{"formula": "Aurivillius-phase SrBi2Ta2O9", "sg": "Cmc21", "case": "(100) surface", "xc": "DFT (r2SCAN)", "NH3 adsorption energy at a metal or metalloid cation site [eV]": -1.26}
{"formula": "LiS2Tb", "sg": "R-3m", "case": "(0001) face", "xc": "r2SCAN+rVV10", "remark": "4f levels left out", "χ (semilocal DFT) [eV]": 2.65, "semilocal ionization energy [eV]": 4.80}
{"formula": "Sc8ZrN6", "sg": "R-3", "xc": "DFT (LDA)", "shear modulus [GPa]": 81, "elastic modulus (E) [GPa]": 205}
{"formula": "Rh2Sc3Y2", "sg": "C2/m", "case": "(101) face", "xc": "DFT (r2SCAN)", "work function Φ [eV]": 3.34}
{"formula": "Ca3NPd", "sg": "Pm-3m", "xc": "r2SCAN+rVV10", "shear modulus [GPa]": 34, "elastic modulus (E) [GPa]": 86}
{"formula": "SrCo2Al9", "sg": "P6/mmm", "case": "(10-11) surface, no spin", "xc": "DFT (r2SCAN)", "work function Φ [eV]": 3.71}
{"formula": "CeCuGe2Pt", "sg": "P4/nmm", "xc": "r2SCAN+rVV10", "remark": "the magnetic order is undecided", "net magnetization [μB per atom]": 0.00}
{"formula": "O6Sc2W", "sg": "P4_2/mnm", "xc": "TASK", "calculated Eg [eV]": 3.39}